First-principles data

| Compound | Symmetry | Method | Modulus of rigidity [GPa] | Elastic modulus [GPa] |
|---|---|---|---|---|
| orthorhombic SrSb₄Te₆I₂ | C222₁, orthorhombic | r²SCAN | 9 | 22 |
| orthorhombic Na₂MgZnP₂ | Pna2₁, orthorhombic | r²SCAN | 32 | 80 |
| Au2Zn3 | P-3m1 | r²SCAN+rVV10 | 23 | 66 |
| monoclinic Ti₄NbN₅ | C2/m, monoclinic | r²SCAN | 188 | 468 |
| ErZr3Ru4 | Im-3m | r²SCAN | 84 | 218 |
| monoclinic ScGaTi₄Nb₂O₁₆ | P2, monoclinic | r²SCAN | 81 | 216 |
| hexagonal CuSbTe₂ | P6₃mc, hexagonal | r²SCAN | 22 | 59 |
| rhombohedral YFe₃RhAs₁₂ | R3̄, rhombohedral | r²SCAN | 96 | 232 |
| Ra6Pt2TlBi | Pmc21 | r²SCAN+rVV10 | 10 | 27 |
| Cs2NpO4 | I4/mmm | r²SCAN+U | 24 | 61 |
| tetragonal MgAs₂P₂ | P4₁2₁2, tetragonal | r²SCAN+rVV10 | 37 | 92 |
| triclinic ZnHf₂Zr₃Ta₂O₁₆ | P1, triclinic | r²SCAN | 104 | 268 |